Computed values

formula	space group	system	functional	remark	result
amorphous In-Ga-Zn oxide (In:Ga:Zn = 1:1:2)	-	In atom (with a share of the trapped electrons; neighbours O at 2.10, 2.10, 2.19 and 2.21 Å; nearest metal In at 2.78 Å; 2.6 Å from the defect) at an O vacancy holding one H (charge -1; as H on metal; the missing O was bonded to 3 In and 1 Zn; nearest metals Zn at 1.9 Å, In at 2.2 Å, In at 2.6 Å, In at 3.1 Å and Zn at 3.7 Å)	LAK ΔSCF on r²SCAN geometries	not checked against measurements; a learned potential made the glass; metals trap two of the electrons, and in HSE06 such forms are almost never as stable as charge +1; includes a lasting rearrangement of the glass; without the cell's charged background, about 0.2 eV higher per unit of positive charge	In 3d binding energy relative to the average for indium in the defect-free film -0.04 eV
Ta(N(CH<sub>3</sub>)<sub>2</sub>)5* dissociation to Ta(N(CH<sub>3</sub>)<sub>2</sub>)4* + N(CH<sub>3</sub>)<sub>2</sub>* on the Si termination of TaSi<sub>2</sub>(10-12)	-	-	RPBE//rev-vdW-DF2	the reactant is unbound in this method, so this means little	activation energy (E<sub>a</sub>) relative to the adsorbed reactant state 1.08 eV
one Ga atom on free-standing pristine monolayer 1T-HfS2	-	where it lands	r²SCAN+rVV10	this method missed its lab check	distance from the sheet's mid-plane 3.20 Å
Si<sub>0.5</sub>Ge<sub>0.5</sub>(001)-(2×1), H-covered	-	reaction H* + H* → H2(g) (recombinative desorption) at neighbouring atoms of two dimers in one row (Si-H and Si-H), lateral cell area of 2.46 nm²	rev-vdW-DF2//r²SCAN+rVV10	not checked against measurements; one random arrangement of the alloy	reaction energy with products at infinite separation 2.26 eV; pre-desorption reaction energy (to adsorbed products) 2.21 eV; product desorption energy 0.05 eV
surface decomposition of CH<sub>3</sub>N(CH<sub>3</sub>)CH<sub>2</sub>CHN(CH<sub>2</sub>)CH<sub>3</sub>* to CH<sub>3</sub>N(CH<sub>3</sub>)CH<sub>2</sub>CN(CH<sub>2</sub>)CH<sub>3</sub>* + H* on the Si termination of NiSi<sub>2</sub>(111)	-	-	r²SCAN+rVV10//rev-vdW-DF2	the same calculation in rev-vdW-DF2 missed its lab check	activation energy (E<sub>a</sub>) relative to the adsorbed reactant state 0.91 eV
solid Ga2(C2H6NO)2(Me)4 (C2H6NO has SMILES CN(C)[O-])	-	molecular solid, P21/c, 2 f.u. per primitive cell	PBE0-D4//rev-vdW-DF2	the same calculation in rev-vdW-DF2 missed its lab check on differences between like compounds; melting and decomposition are ignored; this method overstates metal-organics' vapor pressures, on average over tenfold	log10 vapour pressure (Pa) at 25 °C 0.2; log10 vapour pressure (Pa) at 75 °C 2.6; log10 vapour pressure (Pa) at 125 °C 4.4; equilibrium sublimation temperature at p = 1 Torr 338 K
CN/ZrSi<sub>2</sub>(021) adlayer (Si-terminated substrate, axes c < a < b)	-	lateral cell area: 0.92 nm²	rev-vdW-DF2	not checked against measurements; the surface itself rearranges; lies above a mixture of thinner and denser layers in rev-vdW-DF2	Ē_f per adsorbate (θ = 7.6 nm⁻², zero of energy: CH<sub>4</sub>(g), NH<sub>3</sub>(g), H<sub>2</sub>(g)) 2.36 eV; Ē_f per adsorbate (θ = 9.8 nm⁻², zero of energy: CH<sub>4</sub>(g), NH<sub>3</sub>(g), H<sub>2</sub>(g)) 2.45 eV
dried non-crystalline SiO<sub>2</sub> with strained, surface-exposed Si and free OH at an areal density of 1.4 nm⁻²	-	surface Si atom (bonded to 3 O, and to O of the adsorbate; 1.5 Å below the adsorbate-free surface's top heavy atom) beside reacted Si(OEt)4 (split into C6H15O3Si (on O) and C2H5O (on Si)), surface concentration Γ = 0.69 nm⁻²	PBEsol ΔSCF on r²SCAN+rVV10 geometries	its lab check passed, but had no case like this; one small patch, and a learned potential made the glass; the surface is metastable, as it has a lower form; other products may be lower	silicon 2p3/2 ionisation energy referred to the adsorbate-free surface's vacuum level after calibration against a single measured line 108.78 eV; XPS chemical shift of Si 2p3/2 from the substrate component 0.21 eV
surface decomposition of CH<sub>2</sub>NH* to CHNH* + H* on the Si termination of CoSi<sub>2</sub>(111)	-	-	RPBE//rev-vdW-DF2	-	activation energy (E<sub>a</sub>) relative to the adsorbed reactant state 0.96 eV; E<sub>TS</sub> − E(gas-phase reactant) 0.07 eV
SiN(CH<sub>3</sub>)<sub>2</sub>* → N(CH<sub>3</sub>)<sub>2</sub>* + Si* on W(110)	-	-	RPBE//rev-vdW-DF2	-	activation energy (E<sub>a</sub>) relative to the adsorbed reactant state 0.92 eV
L12 LuGa<sub>3</sub>	-	single-crystalline, specularity parameter p = 0, average over crystal orientations	r²SCAN with spin–orbit coupling + a Boltzmann size-effect model	not checked against measurements; its bulk resistivity comes from a calculation that missed its lab check	electrical resistivity at T = 295 K for a square cross-section interconnect line with 5 nm width 31.1 micro-ohm cm; electrical resistivity at T = 295 K for a square cross-section interconnect line with 10 nm width 21.9 micro-ohm cm; electrical resistivity at T = 295 K for a square cross-section interconnect line with 20 nm width 17.2 micro-ohm cm; electrical resistivity at T = 295 K for a square cross-section interconnect line with 50 nm width 14.5 micro-ohm cm
amorphous 3:1:1 indium-gallium-zinc oxide	-	O atom (bonded to 3 In; 3.54 Å from the defect) at an O vacancy (charge 0; the missing O was bonded to 3 In and 1 Ga; nearest metals Ga at 1.6 Å, In at 1.8 Å, In at 2.4 Å, In at 2.7 Å and In at 3.4 Å)	DFT-r2SCAN	not checked against measurements; a learned potential made the glass; with the core hole its sign may differ	initial-state O 1s core-level shift (CLS) from the mean O binding energy in the defect-free film -0.48 eV; initial-state ΔBE(O 1s) vs. the same atom without the defect -0.04 eV
chlorinated m-HfO<sub>2</sub>(-111), terminal Cl 2.3 nm⁻², bridging Cl 6.9 nm⁻²	-	etch step *HfCl3 + *O + HF(g) + H2O(g) → *HfCl3-F + *O-H + H2O(g) (HF splitting its H-F bond over HfCl3 and O, with H2O as the proton's relay), A = 1.31 nm² per surface cell	rev-vdW-DF2//r²SCAN+rVV10	not checked against measurements; a barrierless path may exist; a higher saddle may lie on the way; a lower path may exist; includes the strain of a crowded layer; the products lie above the transition state; the saddle covers only a later part of the step	forward activation energy, relative to the initial state (IS) 1.05 eV; transition state energy with respect to the separated reactants 0.18 eV
elementary step CHCCCHCHC* → CCHCHC* + CHC* on Ir(211) at an O precoverage of 5.5 nm⁻²	-	lateral cell area: 1.09 nm²	harmonic transition-state theory on r²SCAN+rVV10//rev-vdW-DF2	the same calculation in rev-vdW-DF2 missed its lab check on clean surfaces' barriers; the barrier may be far too high, as the top wasn't joined to the reactant; no saddle, as the path falls straight to the products	log10 k<sub>fwd</sub> (s⁻¹) at 200 °C 0.0; log10 k<sub>fwd</sub> (s⁻¹) at 300 °C 2.2; log10 k<sub>fwd</sub> (s⁻¹) at 400 °C 3.8; base-10 logarithm of the per-site reverse rate constant in s⁻¹ at 300 °C and unit coverages -5.6
the gas-phase dissociative ionization e⁻ + HfCl3(OCH2CF3) → HfCl2(OCH2CF3)⁺ (rearranged) + Cl + 2 e⁻	-	-	ωB97M-V//ωB97X-D3(BJ)	not checked against measurements	thermodynamic energy threshold E<sub>thr</sub> at 0 K 11.93 eV
the transition state of the gas-phase reaction CH3CH2OH + cyclo[CH2SiH2CH2SiH2] → CH3CH2OSiH2CH2SiH2CH3	-	singlet path; second reactant: a molecular model of a carbosilane ring of two Si; surface modeled: a low-k organosilicate	ωB97X-D3(BJ)	-	incipient Si–O bond distance 1.87 Å; Mayer bond order of the forming Si-O bond 0.61
Si<sub>2</sub>H<sub>6</sub>(ads) on Mo(321)	-	-	detailed balance with unit sticking on rev-vdW-DF2	this method missed its lab check on binding energies; some starts fell apart, so it may be short-lived	lg(k<sub>des</sub>/s⁻¹) at T = 200 °C -12.9; lg(k<sub>des</sub>/s⁻¹) at T = 300 °C -7.8; lg(k<sub>des</sub>/s⁻¹) at T = 400 °C -4.2
amorphous 1:1:4 indium-gallium-zinc oxide	-	Zn atom (neighbours O at 1.91, 2.02 and 2.03 Å; H at 1.67 Å; nearest metal Zn at 2.86 Å; 1.67 Å from the defect) at an O vacancy holding two H (charge 0; as two H on metals; the missing O was bonded to 1 Ga and 2 Zn; nearest metals Zn at 1.8 Å, Zn at 1.9 Å, Ga at 2.4 Å, Zn at 3.3 Å and Ga at 3.3 Å)	LAK ΔSCF on r²SCAN geometries	not checked against measurements; a learned potential made the glass	Zn 2p binding energy relative to the average for zinc in the defect-free film 0.46 eV
beta-gallia	C2/m, monoclinic	pair made of a Ga vacancy and an Al substitutional on Ga (VGa–AlGa), charge -1, spin 1, on the Ga site with 4 O at a mean 1.84 Å and the Ga site with 4 O at a mean 1.84 Å, about C2h symmetry, nucleus: Ga with 6 O at 1.92 to 2.09 Å, 1.97 Å from the atom with the most spin, mean of 4 alike	DFT-HSE06	the isotropic part lacks core polarization	smallest-magnitude principal value of the ⁶⁹Ga hyperfine tensor -42.9 MHz; intermediate-magnitude principal value of the ⁶⁹Ga hyperfine tensor -43.3 MHz; ⁶⁹Ga principal hyperfine coupling constant (largest in magnitude) -43.8 MHz
addition MoOF<sub>4</sub>(g) + H<sub>2</sub>O(g) → Mo(OH)<sub>2</sub>F<sub>4</sub>(g)	-	-	transition-state theory with Eckart tunneling on ωB97M-V//ωB97X-D3(BJ)	not checked against measurements; may be far slower at low pressure	log10 of the high-pressure-limit rate constant (cm³ molecule⁻¹ s⁻¹) at 100 °C -28.3; log10 of the high-pressure-limit rate constant (cm³ molecule⁻¹ s⁻¹) at 200 °C -25.2; log10 of the high-pressure-limit rate constant (cm³ molecule⁻¹ s⁻¹) at 300 °C -23.1; log10 of the high-pressure-limit rate constant (cm³ molecule⁻¹ s⁻¹) at 400 °C -21.6
vapor-phase conversion of RhCl(CO) into RhHClI(CO) via HI oxidative addition	-	-	transition-state theory with Eckart tunneling on PW6B95-D3(BJ)//ωB97X-D3(BJ)	the same calculation in ωB97M-V missed its lab check on rates; needs a change of spin, so may be far slower; overstated, as the saddle lies below the reactants; may be far slower at low pressure	log10(k<sub>∞</sub>/cm³ molecule⁻¹ s⁻¹) at 100 °C on the singlet surface -9.6; log10(k<sub>∞</sub>/cm³ molecule⁻¹ s⁻¹) at 200 °C on the singlet surface -9.5; log10(k<sub>∞</sub>/cm³ molecule⁻¹ s⁻¹) at 300 °C on the singlet surface -9.5; log10(k<sub>∞</sub>/cm³ molecule⁻¹ s⁻¹) at 400 °C on the singlet surface -9.6
the reaction Ru(cymene)(tmm)* + O* → Ru(cymene)* + CH2C(CH2)CH2O* on Ru(0001) precovered with 7.5 O per nm²	-	1.59 nm² cell, cymene: p-cymene, tmm: trimethylenemethane	RPBE//rev-vdW-DF2	the clean surface's value is doubtful; only an estimate, as no saddle converged; the clean surface's cell may differ in width	transition-state energy relative to that on the clean surface, both referenced to the gas phase 0.99 eV
interstitial H near the interface of amorphous Al2O3 on amorphous InGa3Zn2O8	-	1.9 Å into the amorphous Al2O3 from interface 1, bonded to 1 O at charge +1, bonded to 1 Ga at charge -1, Fermi level at the VBM of amorphous InGa3Zn2O8, against H2 molecules	DFT-r2SCAN	one site in one model; its depth differs with its charge; not checked against measurements	E<sub>form</sub>(q = -1) 3.17 eV
BH<sub>2</sub>Cl* → BH<sub>2</sub>* + Cl* on Ni(111)	-	-	r²SCAN+rVV10//rev-vdW-DF2	not checked against measurements	ΔE of reaction with adsorbates at infinite separation -0.34 eV
Ca and Sn co-doped wurtzite GaN (12.5% and 12.5% of cation sites, respectively)	-	fully relaxed, single Ga<sub>36</sub>Ca<sub>6</sub>Sn<sub>6</sub>N<sub>48</sub> SQS, single domain	DFT-PBEsol	not checked against measurements; the gap is narrow, which makes responses unsure	piezoelectric stress constant e33 1.05 C m⁻²; piezoelectric stress constant e31 -0.46 C m⁻²; piezoelectric stress constant e15 -0.31 C m⁻²; effective thin-film piezoelectric coefficient e<sub>31</sub>,f -0.84 C m⁻²
4H-carborundum	P6<sub>3</sub>mc, hexagonal	Ni substitutional on Si (NiSi), 4H polytype, charge +1, spin 1/2, on the hexagonal site of Si, about Cs symmetry, nucleus: Si with 4 C at 1.87 to 1.89 Å, 3.13 Å from the atom with the most spin, mean of 2 alike	DD-PBE0 on HSE06 geometries	-	spin density integrated over the atom's Voronoi cell 0.014 electrons
an antiparallel bilayer of ZrSe2 sliding from AbC AcB to AbC BaC stacking	-	at +4% biaxial strain, sites lettered from the bottom, anions in capitals	HSE06-D3(BJ) on r²SCAN+rVV10 geometries	not checked against measurements	change in the electrostatic potential rise from the vacuum below to the vacuum above -42.9 mV; switchable vertical polarization in 2D (half the absolute difference in areal dipole density between the two states) 0.190 pC/m
2H-molybdenum(IV) sulfide	P6<sub>3</sub>/mmc, hexagonal	Fe substitutional on Mo (FeMo)	r²SCAN+rVV10 with HSE06 band edges	such peaks were too low in GaN; this method missed its lab check on levels	PL peak position for radiative electron capture by the 0 charge state 0.51 eV
a free-standing (001) film of 10 cation layers cut from rutile (P42/mnm) TiO2	-	2×2 cell, with 2 NH3 taken up on each face per 84 Å² cell	one-shot HSE06 on r²SCAN+rVV10 orbitals and geometries	not checked against measurements; these methods wrongly put other TiO2 phases below rutile	formation energy from bulk rutile (P42/mnm) and free NH<sub>3</sub> molecules at 0 K 231.4 meV per cation
gaseous Re(NMe2)	-	name: (dimethylamido)rhenium	B2GP-PLYP-D3(BJ)//ωB97X-D3(BJ)	not checked against measurements; a ground state's spin is unsure	adiabatic IP 6.76 eV
Zn_Rh in RhAl(110) (Al/Rh-terminated, site depth 2.3 Å)	-	-	BEEF-vdW on rescaled rev-vdW-DF2 geometries	the same calculation in rev-vdW-DF2 missed its lab check on pure metals	ΔE<sub>sub</sub> (Zn from Zn(s), Rh to Rh(s)) 2.06 eV; ΔE<sub>seg</sub> (this site minus the equivalent site at 4.3 Å depth) -0.56 eV
reactant complex of the gas-phase reaction Si(CH3)3(N(CH3)2) + cyclo[OSiH2OSiH2] → Si(CH3)3(OSiH2OSiH2N(CH3)2)	-	singlet; second reactant: a molecular model of a siloxane ring of two Si; surface modeled: silica	r²SCAN-D4//ωB97X-D3(BJ)	not checked against measurements	ΔH(298 K) relative to separated reactants -53.1 kJ mol⁻¹